Cr1 I3 (space group R-3), ultrathin sheet, 1 layer; HSE06+D3(BJ); EA 4.47 eV
At1 Co1 O6 Sr1 (space group P312); DFT-PBEsol; mean atomic volume 13.9 A^3/atom
Ga1 Li1 S2 (space group I-42d); DFT-r2SCAN; absorption edge at α = 10 μm⁻¹ 4.235 eV; reflectance at 589 nm 15.87 %; refractive index n (λ = 589 nm) 2.325; k at 589 nm 0.000; refractive index n (λ = 193 nm) 2.604; k at 193 nm 1.588
anti-NiAs-type NbN, Rh dopant on a Nb site (Rh_Nb), 1 in 18; DFT-r2SCAN; a-axis length 2.978 Å; c lattice constant 5.564 Å; mean distance between the dopant and its 6 nearest neighbours 2.373 Å; relative change in mean atomic volume 0.268 %
Cu4 La1 Sc1(10-10) surface (space group P6/mmm), 7.3 Å film; DFT-HSE06 (remark: doubtful: it includes the strain energy of another functional's geometry); surface energy 1.21 J/m^2
C5 N1 Si5 W1 (space group P1), close pair; DFT-HSE06 (remark: doubtful: it includes the strain energy of another functional's geometry); pair interaction energy (negative = attractive) -0.042 eV
Al1 O1 Zr3 (space group Cmcm); HSE12s; calculated bandgap energy 0.00 eV
H2 K2 S1 Se1 (space group P-1); DFT-PBEsol; mh* (harmonic average over directions) 0.880 mₑ; median photon energy hν for optical transitions 7.344 eV
Ga2 Pd1 Y1 (space group Cmcm), Sn dopant on a Ga site (Sn_Ga), 1 in 16; optPBE-vdW; density of electronic states g(E) within roughly 0.4 eV on either side of the Fermi level 0.407 states/eV per atom
In2TeS4 (space group I4/m), neutral Te vacancy, 28-atom cell; DFT-PBEsol (remark: doubtful: the moment doesn't fit the electron count, so bands are partly filled on this k-mesh); total spin magnetic moment of the cell 1.815 μB; maximum atom-resolved spin moment 0.187 μB
FePt5Zn4 (space group P4/mmm); DFT-PBEsol; net magnetization 0.35 μB per atom
Al1 Cu1 Ga2 Sr1 (space group I-4m2), Si dopant on a Ga site (Si_Ga), 1 in 10; DFT-PBEsol; density of electronic states g(E) within roughly 0.4 eV on either side of the Fermi level 0.341 states/eV per atom
As1 Ga8 P6 Sb1 (space group Amm2), neutral P vacancy (V_P) (site 3 of 3), 32-atom cell, from the pure elements; DFT-PBEsol; formation enthalpy 3.30 eV
Ru1 Si1 Y1(100) surface (space group P4/nmm), 14.6 Å film; DFT-r2SCAN; density of electronic states g(E) within roughly 0.2 eV on either side of the Fermi level 0.723 states/eV per atom
Bi1 H1 Sr1 Zn1(11-20) surface (space group P3m1), 13.5 Å film; HSE12; calculated minimum direct band gap 1.952 eV
K1 Li1 S1(11-20) surface (space group P6_3/mmc), 8.3 Å film; BEEF-vdW; calculated minimum direct band gap 2.127 eV
Nb1 Ta1 V1 W1, (110)-oriented slab, about 11 Å thick; DFT-HSE06; calculated bandgap energy 0.00 eV
Ba1 Cu2 O2 (space group I4_1/amd), Hg dopant on a Cu site (Hg_Cu), 1 in 12; DFT-PBEsol; calculated energy gap between occupied and unoccupied states 0.028 eV
BaSnS3 (space group Pnma); mBEEF (remark: doubtful: it includes the strain energy of another functional's geometry); enthalpy of formation -1.21 eV/atom
Pt3Cu2Al10 (space group I4/mmm), neutral H interstitial, 30-atom cell, from the pure elements; DFT-r2SCAN; formation enthalpy 0.65 eV
Hf4 S8 Se2 V1 (space group Cm), ultrathin sheet, 1 layer; HSE06+D3(BJ) (remark: doubtful: the reference from which the result counts may be unsound); EA 5.62 eV
Ag2 Al1 Y3(110) surface (space group P4/mmm), 5.0 Å film; DFT-PBEsol; density of electronic states g(E) within roughly 0.2 eV on either side of the Fermi level 1.380 states/eV per atom
Cu2 Ga1 Rh1 Sc4(10-10) surface (space group R-3m), 6.6 Å film; DFT-HSE06; calculated bandgap energy 0.00 eV
Ba3 O9 W2 (space group R-3c), Rb dopant on a Ba site (Rb_Ba), 1 in 6; DD-RSH-CAM (remark: doubtful); calculated maximum gap around the Fermi energy 4.525 eV